Calculated properties

TiTaWPt [P4mm]
functional: PBEsol
elastic constant C13: 169.9 GPa
elastic constant C33: 354.4 GPa
elastic constant C44: 68.86 GPa
Drude plasma energy (mean over directions): 4.536 eV
Drude plasma energy (in the basal plane): 4.681 eV
Drude plasma energy (along c): 4.230 eV

InAl₂GaN₂Sb₂ [Pm]
functional: r2SCAN
density of states within about 0.2 eV of the Fermi level: 0.145 states/eV per atom

Mg₂BeO₃ [Cc]
functional: r2SCAN
remark: doubtful
hole mass (harmonic mean over directions): 1.215 m_e

Cs₂SF₄Cl₂ [I4/m], on the lattice of Cs2SeF4Cl2
functional: r2SCAN
mean distance to the nearest neighbour: 2.229 Å
mean distance from the S site to its 4 nearest neighbours: 1.825 Å

CdZnSeTe [R3m]
functional: PET-OMat-S (machine-learned potential)
volume: 29.8 Å³/atom

Ca₂CdSe₃ [Immm]
functional: PBEsol
theoretical smallest direct gap: 0.351 eV

V₅In [Cmmm]
functional: LDA
density of states within about 0.4 eV of the Fermi level: 0.993 states/eV per atom

chalcopyrite AgAlSe2 [I-42d]
functional: r2SCAN
shear modulus (Hill average): 17.72 GPa
Young's modulus (Hill average): 48.37 GPa
elastic constant C11: 78.85 GPa
elastic constant C12: 51.28 GPa
elastic constant C13: 51.90 GPa
elastic constant C33: 69.89 GPa

ZrIrAuZn [I-4m2]
functional: HSE12s+SOC
theoretical band gap: 0.00 eV

La₂Ru₃Co [R3̄m]
functional: PBEsol
volume: 17.6 Å³/atom

Ba2Ga4Te3Se5 [Pm]
functional: LDA
theoretical band gap: 1.02 eV

SrHfV₂O₈ [C2/m], -1.5% uniaxial strain along [001]
functional: r²SCAN0
theoretical band gap: 5.63 eV